## freestanding (0001)-oriented film of wurtzite ZnO (P63mc, 7 cation layers thick), 2×2 cell, with 2 × (OH⁻ added on the positive face and H⁺ added on the negative face), doped with 1 In for Zn and 1 N for O per 36 Å² cell, dopants in the outermost cation layer at the polarization's positive face
r2SCAN+rVV10 results
remark: not checked against measurements
d_min(In–N): 2.25 Å
mean bond-vector change far from the dopant atoms: 0.01 Å